DFT results

sinoite (Si₂ON₂), F-on-O substitution | the study of a defect in HSE06 (with r²SCAN+rVV10's lattice and size correction) | defect's acceptor level by HSE06, above the valence-band top 3.91 eV | defect's deepest level by HSE06, from the nearer band edge 2.74 eV | dopant donor level below the conduction-band bottom, by HSE06 2.74 eV
barium tungsten oxide (Ba₃W₂O₉) (R3̄c, no. 167), La-on-Ba substitution | the study of a defect in HSE06 (with r²SCAN's lattice and size correction) | defect's acceptor level by HSE06, above the valence-band top 4.05 eV | defect's deepest level by HSE06, from the nearer band edge 1.03 eV | La's donor level below the conduction-band bottom, by HSE06 1.03 eV